First-principles data

## Li3Nb2BiO9 (P-3m1)
GGA-PBEsol results
hole mass (harmonic mean over directions): 1.684 m_e

## ordered Mg0.5Zn0.5Se (R3m)
GGA-PBEsol results
elastic constant C13: 36.22 GPa
elastic constant C33: 96.76 GPa
elastic constant C44: 15.87 GPa
Poisson's ratio (Hill average): 0.340
longitudinal speed of sound in a polycrystal: 4.384 km/s
transverse speed of sound in a polycrystal: 2.156 km/s

## ScTiNi4Al2 (P4/mmm), in the unit cell of ScTiCu4Al2
GGA-PBEsol results
density of states within about 0.2 eV of the Fermi level: 0.699 states/eV per atom

## RbCd2BO3Cl2 (R32)
HISS results
theoretical band gap: 5.01 eV

## NbMo5 (Cmmm)
PET-OMAD-S (machine-learned potential) results
lowest optical phonon at the zone centre (negative if imaginary): 167.2 cm⁻¹

## SrH2SnO2BrCl (Cm)
G0W0+BSE results
binding energy of the lowest direct exciton: 0.522 eV
energy of the lowest bright exciton: 3.794 eV
refractive index at 589 nm with excitons: 2.110

## NbTe2 (R3m)
rVV10 results
lowest optical phonon at the zone centre (negative if imaginary): 92.35 cm⁻¹

## ordered HgSn0.5Ge0.5As2 (I-42m)
r²SCAN results
formation energy: 0.01 eV/atom